Calculated properties

1. a-InGaZnO4 (cooling rate 3 K/ps), Ga atom (with a share of the trapped electrons; neighbours O at 1.84, 1.89 and 1.99 Å; nearest metal In at 2.81 Å; 1.64 Å from the defect) at an O vacancy (charge 0; the missing O was bonded to 2 In and 1 Ga; nearest metals Ga at 1.6 Å, In at 1.8 Å, In at 2.4 Å, Ga at 3.3 Å and Zn at 3.4 Å): LAK on r2SCAN geometries (remark: such values missed their lab check; a learned potential made the glass) quadrupole coupling C_Q of ⁷¹Ga 18.7 MHz, field-gradient asymmetry η 0.65